DFT results

- HfZr3Co4 in Pmmm: PBEsol electronic DOS in a window of about ±0.2 eV centered on the Fermi energy 1.109 states/eV per atom, spin polarization near EF -12.59 %, largest local magnetic moment (spin contribution) 0.554 Bohr magnetons, magnetocrystalline anisotropy energy (MAE, easy axis positive) 0.002 meV atom⁻¹, magnetocrystalline anisotropy energy density (positive for an easy axis) 0.022 MJ/m³, M_orb for the most magnetic atomic species 0.024 Bohr magnetons
- TaFeRh6 in P4/mmm: HSE06 electronic DOS in a window of about ±0.2 eV centered on the Fermi energy 0.392 states/eV per atom, spin polarization near EF 8.16 %, largest local magnetic moment (spin contribution) 3.666 Bohr magnetons